DFT results

When Ag2HgGeSSe3 (Cm) is calculated with r²SCAN, the shortest distance from Ag to its first shell of neighbours is 2.493 Å and the longest distance from Ag to its first shell of neighbours is 2.678 Å.